Calculated properties

Zr₄ZnGaC₂ in P-6m2, point defect Nb_Zr (site 1 of 2), 1 in 16
functional: PBEsol
electronic DOS in a window of about ±0.4 eV centered on the Fermi energy: 0.558 states/eV per atom

Hf₂B₃ in Cmcm, point defect Ga_B (site 3 of 3), 1 in 30
functional: PBEsol
electronic DOS in a window of about ±0.4 eV centered on the Fermi energy: 0.299 states/eV per atom

EuCuGa₃ in I4mm
functional: r2SCAN
remark: not the ground state
electronic DOS in a window of about ±0.4 eV centered on the Fermi energy: 1.307 states/eV per atom
spin polarization around the Fermi energy: 74.83 %
maximum spin magnetic moment on a single atom: 6.792 μB

Sn₂Ge₇C₃ in Cm
functional: SOGGA11
electronic DOS in a window of about ±0.4 eV centered on the Fermi energy: 0.113 states/eV per atom

Ru5PdGa6 in C2/m
functional: PBEsol
electronic DOS in a window of about ±0.4 eV centered on the Fermi energy: 0.621 states/eV per atom

V₅RhPt₄ in P4/mmm, point defect Zn_Pt (site 1 of 2), 12.5% Zn
functional: HSE06
electronic DOS in a window of about ±0.4 eV centered on the Fermi energy: 0.608 states/eV per atom

TaCo₂In in Fm-3m, point defect Sn_In, 25% Sn
functional: PBEsol+SOC
electronic DOS in a window of about ±0.4 eV centered on the Fermi energy: 0.609 states/eV per atom
net spin magnetic moment per cell: 8.59 μB
maximum spin magnetic moment on a single atom: 1.067 μB
max. abs. orbital moment on a single atom: 0.070 μB

WGe2 in I4/mmm, Sc substituting for W, 1 in 9
functional: r2SCAN+SOC
electronic DOS in a window of about ±0.4 eV centered on the Fermi energy: 0.263 states/eV per atom

CoNiGe in Pmc2₁
functional: LDA
electronic DOS in a window of about ±0.4 eV centered on the Fermi energy: 0.834 states/eV per atom

L10 AuCu in P4/mmm, point defect Ca_Cu, 1 in 16
functional: r2SCAN
electronic DOS in a window of about ±0.4 eV centered on the Fermi energy: 0.300 states/eV per atom

YbP in Fm-3m
functional: HSE12s
electronic DOS in a window of about ±0.4 eV centered on the Fermi energy: 0.906 states/eV per atom

MoW₆Al in C2/m
functional: AM05
electronic DOS in a window of about ±0.4 eV centered on the Fermi energy: 0.570 states/eV per atom